Computed values

Formula & System & Functional & Remark & O 1s XPS binding energy shift (initial-state approximation) referenced to the mean of all O sites in the defect-free film [eV] & Initial-state O 1s core-level binding energy shift relative to the same atom in the defect-free structure [eV] \\
\hline
amorphous InGaZnO$_{4}$ (a-InGaZnO$_{4}$) & O atom (bonded to 2 Ga and 2 Zn; 2.76 Å from the defect) at interstitial H (charge +1; as a hydroxyl; nearest metals In at 2.5 Å, Zn at 2.5 Å, Zn at 2.5 Å, Ga at 2.8 Å and Zn at 3.1 Å) & r2SCAN & not checked against measurements; a learned potential made the glass; without the cell's charged background, about 0.2 eV higher per unit of positive charge; with the core hole its sign may differ & 0.67 & 0.06 \\
amorphous oxide of In and Ga in the atomic ratio 1:1 & O atom (bonded to 2 In and 2 Ga; to 1 In and 2 Ga without the defect; 3.94 Å from the defect) at an O vacancy (charge +2; the missing O was bonded to 1 In and 2 Ga; nearest metals In at 2.2 Å, Ga at 2.4 Å, Ga at 2.8 Å, In at 2.9 Å and In at 3.4 Å) & r2SCAN & not checked against measurements; a learned potential made the glass; includes a lasting rearrangement of the glass; without the cell's charged background, about 0.2 eV higher per unit of positive charge; with the core hole its sign may differ & -0.07 & -0.12 \\
amorphous oxide of In and Ga in the atomic ratio 2:1 & O atom (bonded to 3 In and 1 Ga; to 2 In and 1 Ga without the defect; 3.69 Å from the defect) at interstitial H (charge +1; as a hydroxyl; nearest metals In at 2.3 Å, Ga at 2.4 Å, Ga at 2.7 Å, In at 3.0 Å and In at 3.2 Å) & r2SCAN & not checked against measurements; a learned potential made the glass; without the cell's charged background, about 0.2 eV higher per unit of positive charge; with the core hole its sign may differ & 0.40 & 0.47 \\
amorphous 3:1:1 indium-gallium-zinc oxide & O atom (bonded to 4 In; 3.37 Å from the defect) at interstitial H (charge -1; as a hydroxyl; nearest metals In at 2.7 Å, In at 2.7 Å, In at 2.7 Å, In at 2.8 Å and Ga at 3.1 Å) & r2SCAN & not checked against measurements; a learned potential made the glass; metals trap two of the electrons, and in HSE06 such forms are almost never as stable as charge +1; includes a lasting rearrangement of the glass; without the cell's charged background, about 0.2 eV higher per unit of positive charge; with the core hole its sign may differ & -0.47 & -0.68 \\
amorphous oxide of In and Ga in the atomic ratio 3:1 & O atom (bonded to 1 In and 2 Ga; 3.29 Å from the defect) at an O vacancy (charge +2; the missing O was bonded to 2 In and 2 Ga; nearest metals Ga at 2.2 Å, Ga at 2.3 Å, In at 2.3 Å, In at 2.4 Å and Ga at 3.6 Å) & r2SCAN & not checked against measurements; a learned potential made the glass; without the cell's charged background, about 0.2 eV higher per unit of positive charge; with the core hole its sign may differ & -0.33 & 0.06 \\
amorphous In-Ga oxide (In:Ga = 1:5) & O atom (bonded to 3 Ga; 2.62 Å from the defect) at an O vacancy holding one H (charge -1; as H on metal; the missing O was bonded to 3 Ga; nearest metals Ga at 1.8 Å, Ga at 1.8 Å, Ga at 2.0 Å, Ga at 3.3 Å and Ga at 3.6 Å) & r2SCAN & not checked against measurements; a learned potential made the glass; metals trap two of the electrons, and in HSE06 such forms are almost never as stable as charge +1; without the cell's charged background, about 0.2 eV higher per unit of positive charge; with the core hole its sign may differ & -0.37 & -0.17 \\
amorphous 1:1:4 indium-gallium-zinc oxide & O atom (bonded to 1 In, 1 Ga and 1 Zn; 3.95 Å from the defect) at interstitial H (charge -1; as a hydroxyl; nearest metals Zn at 2.4 Å, Ga at 2.6 Å, Zn at 2.6 Å, Ga at 2.7 Å and Zn at 2.8 Å) & r2SCAN & not checked against measurements; a learned potential made the glass; the structure isn't a minimum in HSE06; it may ionize in a larger cell; metals trap two of the electrons, and in HSE06 such forms are almost never as stable as charge +1; includes a lasting rearrangement of the glass; without the cell's charged background, about 0.2 eV higher per unit of positive charge; with the core hole its sign may differ & -0.36 & -0.23 \\
amorphous In-Ga-Zn oxide (In:Ga:Zn = 3:2:1) & O atom (bonded to 2 In and 1 Ga; 2.46 Å from the defect) at an O vacancy holding one H (charge -1; as H on metal; the missing O was bonded to 3 In; nearest metals In at 1.9 Å, In at 2.0 Å, In at 2.4 Å, In at 3.0 Å and Ga at 3.5 Å) & r2SCAN & not checked against measurements; a learned potential made the glass; metals trap two of the electrons, and in HSE06 such forms are almost never as stable as charge +1; without the cell's charged background, about 0.2 eV higher per unit of positive charge; with the core hole its sign may differ & -0.01 & 0.01 \\
amorphous oxide of Ga and Zn in the atomic ratio 2:1 & O atom (bonded to 3 Ga; 3.48 Å from the defect) at an O vacancy (charge +2; the missing O was bonded to 2 Ga and 1 Zn; nearest metals Ga at 2.0 Å, Ga at 2.3 Å, Zn at 2.5 Å, Ga at 3.1 Å and Ga at 3.4 Å) & r2SCAN & not checked against measurements; a learned potential made the glass; includes a lasting rearrangement of the glass; without the cell's charged background, about 0.2 eV higher per unit of positive charge; with the core hole its sign may differ & 0.87 & -0.04 \\
amorphous In-Zn oxide (In:Zn = 5:1) & O atom (bonded to 3 In and 1 Zn; 3.70 Å from the defect) at interstitial H (charge +1; as a hydroxyl; nearest metals In at 2.6 Å, In at 2.6 Å, In at 2.6 Å, In at 2.8 Å and In at 3.4 Å) & r2SCAN & not checked against measurements; a learned potential made the glass; without the cell's charged background, about 0.2 eV higher per unit of positive charge; with the core hole its sign may differ & 0.01 & -0.07 \\
amorphous oxide of Ga and Zn in the atomic ratio 1:1 & O atom (bonded to 1 Ga and 2 Zn; 3.22 Å from the defect) at an O vacancy holding one H (charge -1; as H on metal; the missing O was bonded to 1 Ga and 3 Zn; nearest metals Zn at 1.7 Å, Zn at 1.9 Å, Ga at 2.2 Å, Zn at 2.6 Å and Ga at 3.2 Å) & r2SCAN & not checked against measurements; a learned potential made the glass; metals trap two of the electrons; without the cell's charged background, about 0.2 eV higher per unit of positive charge; with the core hole its sign may differ & -0.52 & -0.12 \\
amorphous oxide of Ga and Zn in the atomic ratio 5:1 & O atom (bonded to 3 Ga; 3.86 Å from the defect) at an O vacancy (charge 0; the missing O was bonded to 3 Ga; nearest metals Ga at 1.4 Å, Ga at 1.6 Å, Ga at 2.0 Å, Ga at 2.8 Å and Zn at 3.1 Å) & r2SCAN & not checked against measurements; a learned potential made the glass; with the core hole its sign may differ & 0.97 & 0.22 \\
amorphous 1:2:1 indium-gallium-zinc oxide & O atom (bonded to 1 In and 2 Ga; 2.59 Å from the defect) at interstitial H (charge -1; as H on metal; nearest metals Ga at 1.6 Å, Ga at 1.8 Å, Ga at 2.8 Å, In at 3.0 Å and Ga at 3.2 Å) & r2SCAN & not checked against measurements; a learned potential made the glass; usually not the lowest form at this charge; without the cell's charged background, about 0.2 eV higher per unit of positive charge; with the core hole its sign may differ & -0.01 & -0.05 \\
amorphous Ga-Zn oxide (Ga:Zn = 1:5) & O atom (bonded to 3 Zn; to 4 Zn without the defect; 3.49 Å from the defect) at interstitial H (charge +1; as a hydroxyl; nearest metals Zn at 2.4 Å, Zn at 2.5 Å, Zn at 2.5 Å, Zn at 2.6 Å and Zn at 2.6 Å) & r2SCAN & not checked against measurements; a learned potential made the glass; without the cell's charged background, about 0.2 eV higher per unit of positive charge; with the core hole its sign may differ & -0.64 & -0.23 \\
amorphous In-Zn oxide (In:Zn = 2:1) & O atom (bonded to 3 In; to 4 In without the defect; 2.30 Å from the defect) at an O vacancy (charge +2; the missing O was bonded to 3 In; nearest metals In at 2.1 Å, In at 2.5 Å, In at 2.8 Å, Zn at 3.0 Å and Zn at 3.3 Å) & r2SCAN & not checked against measurements; a learned potential made the glass; includes a lasting rearrangement of the glass; without the cell's charged background, about 0.2 eV higher per unit of positive charge; with the core hole its sign may differ & 0.12 & 0.21 \\
amorphous In-Ga-Zn oxide (In:Ga:Zn = 2:1:3) & O atom (bonded to 2 In and 1 Zn; 2.39 Å from the defect) at interstitial H (charge -1; as H on metal; nearest metals Zn at 1.6 Å, In at 1.9 Å, In at 3.1 Å, In at 3.3 Å and Zn at 3.5 Å) & r2SCAN & not checked against measurements; a learned potential made the glass; usually not the lowest form at this charge; without the cell's charged background, about 0.2 eV higher per unit of positive charge; with the core hole its sign may differ & -0.44 & -0.21 \\